Calculations on a neutral Se atom on As's site in clean (111)A surface of GaAs with 2×2 reconstruction (1.66 nm² slab cell) with r2SCAN+rVV10 yield a Bader charge of the Se atom (in the second atomic layer (a threefold site)) of -0.73 e, a net Bader charge on the Se atom, fourth atomic layer of -0.80 e and a QTAIM charge of the Se atom in the sixth atomic layer of -0.81 e.